Calculated properties

1. monoclinic HfO₂(001) hydroxylated to 7.6 bridged OH groups/nm², surface Hf atom (bonded to 6 O and H; 1.1 Å below the adsorbate-free surface's top heavy atom) beside reacted B2H6 (rearranged), surface coverage 0.95 nm⁻²: PBEsol ΔSCF on r2SCAN+rVV10 geometries (remark: its lab check passed, but had no case like this; its calibration, in a metal, may not carry over; other products may be lower; less sure for a transition metal in a compound) core-level Hf 4f7/2 binding energy (from the vacuum level of the adsorbate-free surface, calibrated to one measured line) 21.25 eV
2. the reaction Si2H6* → SiH3SiH2* + H* on Ru(0001) precovered with 5.9 Cl per nm², 1.02 nm² cell: optB88-vdW//rev-vdW-DF2 (remark: the same calculation in rev-vdW-DF2 missed its lab check on clean surfaces' barriers; an adsorbate has partly split) reverse activation barrier from the separately adsorbed products 0.47 eV
3. HF-assisted hydrolysis of the Si–Cl bond in SiCl₂(OH)-Cl in aqueous solution, 3 extra explicit H2O, [etchant] = 1 M, associative pathway: ωB97M-V/SMD//B3LYP-D4 (remark: this method missed its lab check; another of the molecules may react from a side branch more easily) Gibbs energy barrier at 25 °C (largest rise from the reactants or any minimum reached first) 47.6 kJ/mol, log10 of the Eyring rate per bond in s⁻¹ (25 °C, 1 mol/L of etchant) 4.4
4. α-quartz SiO2 (space group P3221), N on O's site next to Sn on Si's site, in its lowest form at each charge: HSE (remark: not checked against measurements) lowest principal value of the elastic dipole (positive if it expands the crystal) (charge -1, Fermi level at the valence band top) -1.1 eV, middle principal value of the elastic dipole (positive if it expands the crystal) (charge -1, Fermi level at the valence band top) 3.3 eV, highest principal value of the elastic dipole (positive if it expands the crystal) (charge -1, Fermi level at the valence band top) 8.0 eV
5. β-Si3N4(0001) with 6.0 NH2 and 6.0 NH per nm², reaction N-H* + Si2H6 → N-SiH2(SiH3)* + H2 (first ligand exchange), 1.50 nm² cell: r2SCAN+rVV10 (remark: this method missed its lab check on barriers) activation barrier (from the adsorbed state) 1.45 eV, transition-state energy (relative to the separated reactants) 1.10 eV, reverse barrier (from the adsorbed products) 1.78 eV, overall barrier (largest rise from any state to a later one, desorption included) 1.45 eV
6. GaAs (F-43m) with Mn on 3.12% of the Ga sites (6.9×10²⁰ cm⁻³), periodic array of neutral dopants, at the undoped r2SCAN lattice, site symmetry -43m, no spin-orbit coupling: LAK on r2SCAN geometries (remark: not checked against measurements; one dopant per cell can't show mixed charge states) number of free holes per dopant 1
7. amorphous indium gallium zinc oxide with an atomic ratio of In:Ga:Zn = 2:1:1, metal with a share of the trapped electrons at an O vacancy (charge 0): LAK ΔSCF on r2SCAN geometries (remark: not checked against measurements; a learned potential made the glass; some sites may ionize in a larger cell; some sites include a lasting rearrangement of the glass) core-level In 3d binding-energy shift (relative to its element's mean in the defect-free film, mean over 35 sites where that is In) -0.30 eV, core-level In 3d binding-energy shift (relative to its element's mean in the defect-free film, lowest of 35 sites where that is In) -0.93 eV, core-level In 3d binding-energy shift (relative to its element's mean in the defect-free film, highest of 35 sites where that is In) 0.16 eV, scatter (1σ) of the core-level In 3d binding-energy shift (over 35 sites where that is In) 0.27 eV, core-level In 3d binding-energy shift (relative to its element's mean in the defect-free film, mean over the 20 sites where it's bonded to 4 O) -0.24 eV
8. fluorinated bixbyite-phase In₂O₃ (111) surface with 3.4 bridging F per nm², recoil ejection of O from the surface, one trajectory with 8.18 eV imparted along the outward normal to O lying 1.83 Å below the uppermost atom and held to the surface by 4 O-In bonds, 1.78 nm² surface cell at 0 K: r2SCAN molecular dynamics rise of the O (at 62.97 fs) 3.56 Å, rise of the O (at 79.06 fs) 4.01 Å
9. Ga_Al near the Al₂O₃/Al₀.₂₅Ga₀.₇₅N(0001) interface, N-face (0001̄) Al₀.₂₅Ga₀.₇₅N/a-Al₂O₃ interface 2, site 4.8 Å into the Al₂O₃, bonded to 5 O: HSE (remark: one site in one model; shallow levels aren't counted) stable charge across the gap of Al0.25Ga0.75N 0.00 e
10. amorphous indium gallium zinc oxide with an atomic ratio of In:Ga:Zn = 3:2:1, O atom (bonded to 3 In and 1 Zn; to 3 In and 2 Zn without the defect; 2.22 Å from the defect) at an O vacancy holding one H (charge -1; as H on metal; the missing O was bonded to 2 In, 1 Ga and 1 Zn; nearest metals Ga at 1.9 Å, Zn at 2.1 Å, In at 2.2 Å, In at 2.4 Å and In at 3.6 Å): r²SCAN (remark: such values missed their lab check; a learned potential made the glass; it may ionize in a larger cell; metals trap two of the electrons, and in HSE06 such forms are almost never as stable as charge +1) quadrupole coupling C_Q of ¹⁷O -3.30 MHz, field-gradient asymmetry η 0.43
11. oxygen interstitial close to the amorphous Al₂O₃/amorphous InGaZn₄O₇ interface, z = 0.1 Å into a-Al₂O₃ (z = 0 at interface 1), nearest bonded atoms 2 O at q = +2, 2 Al and 3 Zn at q = -2: r²SCAN (remark: one site in one model; a metastable level in HSE06; the glass itself may hold the carrier; includes a wider rearrangement of the stack; the defect moves or rebonds away from this site; not converged with the cell's size; the same calculation in HSE06 missed its lab check) transition level above valence band of amorphous InGaZn4O7 (-1/-2) 0.69 eV
12. protonolysis reaction Hf(CH₃O)₃F(g) + CH₃OH(g) → Hf(CH₃O)₄(g) + HF(g): ωB97X-D3(BJ) reaction entropy at 298 K and 1 bar -22.9 J/(mol K), zero-point contribution to the reaction enthalpy -8.1 kJ/mol
13. elementary step cyclo[CH₂CH₂CH₂CH₂CH₂CH₂CH₂CH]* → cyclo[CH₂CH₂CH₂CH₂CH₂CH₂CHCH]* + H* on the Ir(100) surface: RPBE//rev-vdW-DF2 (remark: not checked against measurements) reaction energy (each species adsorbed separately) -0.53 eV
14. gaseous SnBr2I, name: dibromoiodotin: binary-encounter-Bethe (BEB) theory on G0W0 levels//ωB97X-D3(BJ) (remark: not checked against measurements) total electron-impact ionization cross section at 10 eV 0.129 Å², total electron-impact ionization cross section at 12 eV 1.52 Å², total electron-impact ionization cross section at 15 eV 5.10 Å², total electron-impact ionization cross section at 20 eV 9.91 Å², total electron-impact ionization cross section at 30 eV 15.3 Å², total electron-impact ionization cross section at 50 eV 18.2 Å²
15. ZrCl₄/D0_23-ZrAl₃(110) (Al-terminated): RPBE//rev-vdW-DF2 (remark: the same calculation in rev-vdW-DF2 missed its lab check) adsorption energy (negative if bound) -1.11 eV, formation energy (against Zr(s), HCl(g) and H2(g)) -6.61 eV
16. missing oxygen atom in amorphous In-La oxide with an In-to-La atomic ratio of 5:1, average over 6 sites, each O site surrounded by 3 In + 1 La: HSE (remark: a learned potential made the glass; probably too shallow; leaves out levels buried in the valence band; some of its traps are shallow in r2SCAN, and may ionise in a larger cell) filled Kohn-Sham defect level relative to the conduction band minimum (charge 0) -1.01 eV
17. amorphous indium gallium zinc oxide with an atomic ratio of In:Ga:Zn = 1:1:2, O atom (bonded to 2 Ga and 1 Zn; 2.86 Å from the defect) at interstitial H (charge -1; as H on metal; nearest metals Ga at 1.7 Å, Zn at 1.8 Å, Zn at 2.3 Å, Ga at 2.4 Å and Ga at 3.5 Å): HSE06 on r2SCAN geometries (remark: such values missed their lab check; a learned potential made the glass; usually not the lowest form at this charge) quadrupole coupling C_Q of ¹⁷O 5.57 MHz
18. Mg₃CdTe₄ (space group P4̄3m), O interstitial defect (Oᵢ), ordered phase of the alloy: HSE (remark: a lower state may be missing; this method missed its lab check on levels) zero phonon line (electron capture at charge +1) 2.59 eV, relaxation energy (electron capture at charge +1) 0.47 eV, mean phonon energy (electron capture at charge +1) 36 meV, classical barrier to nonradiative capture (electron capture at charge +1) 2.39 eV, emission peak if radiative (electron capture at charge +1) 2.12 eV, emission width at 300 K (electron capture at charge +1) 0.39 eV
19. the reaction Al(dmap)I2* → AlI2* + dmap* on Al-terminated Ni2Al3(10-11), dmap: 1-dimethylamino-2-propoxide: harmonic transition-state theory on rev-vdW-DF2 (remark: this method missed its lab check on barriers; the barrier may be far too high, as the path may not begin at the reactant's lowest pose; DFT didn't follow the whole path; further bonds break past the saddle) log10 of the forward rate constant in s⁻¹ (200 °C) 5.9, log10 of the forward rate constant in s⁻¹ (300 °C) 7.2, log10 of the forward rate constant in s⁻¹ (400 °C) 8.1, log10 of the backward rate constant in s⁻¹ (300 °C, per site at unit coverages) 4.2, log10 of the reaction probability per collision from the gas (300 °C) 0.0
20. amorphous indium gallium zinc oxide with an atomic ratio of In:Ga:Zn = 2:1:3, O vacancy with one H 3.0 Å away (charge 0; as H on metal; the missing O was bonded to 2 In and 2 Zn; the metals nearest to the vacant site are In at 1.8 Å, Zn at 2.1 Å, Zn at 2.1 Å, Zn at 2.5 Å and Zn at 3.4 Å): HSE06 on r2SCAN geometries (remark: not checked against measurements; a learned potential made the glass; the structure isn't a minimum in HSE06; this form is never the stable one in HSE06) standard deviation of the whole ESR pattern from In, Ga and H hyperfine splittings 335.3 mT, standard deviation of the whole ESR pattern from In, Ga and H hyperfine splittings (without the nucleus that adds most) 9.9 mT, participation ratio of the spin (as a share of a cell of about 160 atoms) 0.047
21. monoclinic Ga₂O₃, native O interstitial (Oᵢ), μ_tot(q = +1) = 1 μB, μ_tot(q = 0) = 0 μB: r2SCAN + one-dimensional multiphonon theory with HSE06 coupling (remark: the host also self-traps holes; from an extrapolated curve; such values missed their lab check badly, and real capture can be far faster) direct multiphonon capture cross-section at 300 K (hole capture at charge 0) 1.5e-16 cm²
22. MgO, pair made of a Sc dopant on a Mg site and a Mg vacancy (ScMg–VMg), in the q = -1 charge state: r²SCAN Bader charge of Mg (mean over 2 atoms 4.5 Å from the defect's centre) 1.66 e, Bader charge of Mg (mean over 2 atoms 5.3 Å from the defect's centre) 1.66 e
23. Ni₃Al (space group Pm3̄m), randomly distributed O interstitials, concentration of 2.9 per 100 lattice sites, magnetic moments initialized parallel, no lattice vibrations, isotropic average: LDA + Kubo-Greenwood on PBEsol geometries (remark: not checked against measurements; any ferromagnetism of this host is weak, and may not be real) residual resistivity of one spin channel alone (spin parallel to the starting moments) 180 μΩ cm, residual resistivity of one spin channel alone (spin antiparallel to the starting moments) 140 μΩ cm
24. Mo (space group Im3̄m), randomly distributed Ga_Mo substitutional defects, concentration of 3.0 per 100 host sites: GGA-PBEsol typical distance from Ga to the nearest Ga 5.30 Å, typical distance from Ga to the nearest Mo 2.72 Å, typical distance from Mo to the nearest Mo 2.68 Å
25. amorphous In-Ga-Zn oxide (In:Ga:Zn = 5:1:6), O atom (bonded to 1 In and 3 Zn; 3.45 Å from the defect) at an O vacancy holding one H (charge -1; as H on metal; the missing O was bonded to 2 In and 1 Ga; nearest metals Ga at 1.6 Å, In at 1.7 Å, In at 2.4 Å, Zn at 3.3 Å and Zn at 3.7 Å): LAK on r2SCAN geometries (remark: such values missed their lab check; a learned potential made the glass; it may ionize in a larger cell; metals trap two of the electrons, and in HSE06 such forms are almost never as stable as charge +1) quadrupole coupling C_Q of ¹⁷O -3.03 MHz
26. an O vacancy with 2 N in place of 2 O beside it near the interface of Al2O3 on GaN(0001), 0.8 Å into the amorphous Al2O3 from interface 1, the Ga face, (0001), of GaN against Al2O3: r²SCAN (remark: one site in one model; a metastable level in HSE06; its depth differs with its charge; the same calculation in HSE06 missed its lab check) transition level above valence band of GaN (-1/-2) 1.99 eV
27. F-covered monoclinic HfO₂(1̄11), 18.3 F atoms/nm², reaction Hf* + 4 F* + C2H6(g) → Hf vacancy + HfF3(C2H5)(g) + HF(g) at a top Hf atom (originally bonded to 6 F; already out on the surface, 6.3 Å from its lattice site), 1.31 nm² cell of a rebuilt version of the surface: ωB97M-V//r2SCAN+rVV10 (remark: r2SCAN+rVV10 missed its lab check on which materials etch; the surface has many rebuilt forms, and lower ones may exist; the surface is metastable, as it has a lower form) overall reaction energy per atom removed 4.89 eV
28. N_C defect near the polar-face SiO₂/4H-SiC interface, 1.5 Å deep in 4H-SiC from interface 1, SiO₂ on the (0001) Si face, 4-fold Si-coordinated site: HISS (remark: one site in one model; the same calculation in HSE06 missed its lab check) effective correlation energy U (charge 0) 0.51 eV
29. gaseous PMe2(NiPr2)⁺, doublet, cation of: (diisopropylamino)dimethylphosphine: ωB97X-D3(BJ) zero-point energy 7.474 eV
30. Pt(111) (clean surface), Cl atom (in BCl2; bonded to B, and to Pt of the surface) of the adsorbed product of the step BCl3 → BCl2* + Cl*, surface coverage 0.94 nm⁻²: r2SCAN ΔSCF on r2SCAN+rVV10 geometries (remark: not checked against measurements; the program warned about the relaxation's electronic state; the product may have lower forms) core-level Cl 2p3/2 binding-energy shift (relative to Cl bonded to B in gaseous BCl3, after adding the adsorbate-free surface's work function) -2.62 eV, initial-state part of the Cl 2p3/2 shift (relative to Cl bonded to B in gaseous BCl3, after adding the adsorbate-free surface's work function) 0.72 eV, final-state (screening) part of the Cl 2p3/2 shift (relative to Cl bonded to B in gaseous BCl3, after adding the adsorbate-free surface's work function) -3.34 eV
31. GaN, pair made of a B dopant on a Ga site and a Mn dopant on a Ga site (BGa–MnGa), charge 0, spin 2, about C1 symmetry, nucleus: Mn with 4 N at 1.98 to 2.00 Å, part of the defect and with the most spin: DD-PBE0 on HSE06 geometries (remark: not checked against measurements) quadrupole coupling eQVzz/h of ⁵⁵Mn -21.2 MHz
32. a-Ga-Zn-O (cation ratio Ga:Zn = 1:2), Zn atom (with a share of the trapped electrons; neighbours O at 1.90 and 2.13 Å; nearest metal Zn at 2.38 Å; 1.71 Å from the defect) at an O vacancy with one H 4.0 Å away (charge -1; as H on metal; the missing O was bonded to 1 Ga and 2 Zn; the metals nearest to the vacant site are Zn at 1.4 Å, Zn at 1.7 Å, Ga at 2.1 Å, Ga at 3.1 Å and Zn at 3.2 Å): LAK on r2SCAN geometries (remark: such values missed their lab check; a learned potential made the glass; metals trap two of the electrons, and in HSE06 such forms are almost never as stable as charge +1; the sign means little, as η is near 1) quadrupole coupling C_Q of ⁶⁷Zn 42.0 MHz, field-gradient asymmetry η 0.93